Compound; Symmetry; Case; Theory; Remark; Result
(001) YPd4Sb2 surface; P42/mnm, No. 136; 6.5 Å thick; PBEsol; -; work function 4.38 eV
(10-10) Ta2PdAl3 surface; P63/mmc, No. 194; 8.9 Å thick; PBEsol; -; surface energy 2.30 J/m²
LaYInGa; P4mm, No. 99; neutral In on the La site (InLa), 32-atom simulation cell; r2SCAN+D3(BJ)-ATM+SOC; -; density of states within about 0.4 eV of the Fermi level 0.570 states/eV per atom
(100) BaCoTe2O8 surface; C2/m, No. 12; 8.5 Å thick; HISS; doubtful: it includes the strain energy of another functional's geometry; surface energy 0.99 J/m²
Hf6Ti6Al3In; Fmm2; -; PET-OMAD-S (machine-learned potential); -; formation energy -0.19 eV per atom
Ni6InSb; P4/mmm, No. 123; neutral Ni monovacancy (VNi) (next to 8 Ni and 4 Sb), 32-atom simulation cell; r2SCAN; doubtful: the average over energy may be far from the value at the Fermi level itself, and can even change the other way; density of states within about 0.4 eV of the Fermi level 0.830 states/eV per atom
Hf3Ta2NbC6; P-1, No. 2; neutral Ta monovacancy (VTa), 24-atom simulation cell; r2SCAN; -; density of states within about 0.4 eV of the Fermi level 0.226 states/eV per atom
CrNbCN; R3m, No. 160; neutral Cr on the Nb site (CrNb), 28-atom simulation cell; r2SCAN; -; "density of states within about 0.4 eV of the Fermi level 0.223 states/eV per atom; spin polarisation near the Fermi level -37.15 %; net spin moment of the cell 19.08 μB; largest spin moment on one atom 2.476 μB"
Ru3PtGa4; R-3m; (10-10) surface, 3.7 Å film; HSE06; -; work function 4.50 eV
SrPtAl2; R-3m, No. 166; neutral B interstitial defect (B_i), 32-atom simulation cell; PBEsol; -; density of states within about 0.4 eV of the Fermi level 0.466 states/eV per atom
BaBi2O4; C2/m, No. 12; -; HSE06+D3(BJ); -; calculated band gap 3.55 eV
InGa4P4Sb; Cm, No. 8; -; HSE06; -; calculated band gap 1.42 eV
(100) MgLaIrGe2 surface; I-4m2, No. 119; 12.5 Å thick; HSE06; doubtful: it includes the strain energy of another functional's geometry; surface energy 1.34 J/m²
Ti6CuGa2; P-62m, No. 189; Mg incorporated on the Ti sublattice (MgTi) (12-fold site), 1 out of 18; HSE06; doubtful: it includes the strain energy of another functional's geometry; substitution energy 0.29 eV
(001) Zr2AuC surface; Cmcm, No. 63; 4.7 Å thick; PBEsol; -; density of states within about 0.2 eV of the Fermi level 0.728 states/eV per atom
PtPd2Te3Se3; -; neutral Pd on the Te site (PdTe) in a sheet, 36-atom cell, μi = μi(pure element); r2SCAN; -; formation energy 1.35 eV
(010) Y5SiSe5 surface; C2/m, No. 12; 8.5 Å thick; HSE06; doubtful: it includes the strain energy of another functional's geometry; surface energy 0.56 J/m²
Ga3Al3AsSb5; P3m1; neutral Ga-on-Sb antisite (site 1 of 5), 36-atom cell, from the pure elements; LDA; doubtful: it includes the strain energy of another functional's geometry; formation energy 1.38 eV
MgTiAu4; P4/mmm; (110) surface, 7.2 Å film; SevenNet-l3i5 (machine-learned potential); -; surface energy 0.60 J/m²
YZr2Co9; R3m, No. 160; neutral Y on the Co site (YCo) (site 5 of 5), 36-atom cell, μi = μi(pure element); r2SCAN; doubtful; formation energy 2.52 eV
Sb2AsSe2; C2/m, No. 12; -; vdW-DF2; -; density of states within about 0.4 eV of the Fermi level 0.076 states/eV per atom
(010) LaBiO2Se surface; P21/m, No. 11; 8.1 Å thick; PBEsol; -; ionization energy 4.35 eV
Ba2Mg6Ge3; P-62m, No. 189; -; SevenNet-l3i5 (machine-learned potential); -; "shear modulus (Hill average) 17.65 GPa; Young's modulus (Hill average) 45.60 GPa; elastic constant C11 61.21 GPa; elastic constant C12 24.29 GPa; elastic constant C13 22.48 GPa; elastic constant C33 67.58 GPa"
Cu2SnCl6; -; neutral Sn monovacancy (VSn) in a sheet, 36-atom simulation cell; HSE06; doubtful; calculated widest gap near the Fermi level 1.023 eV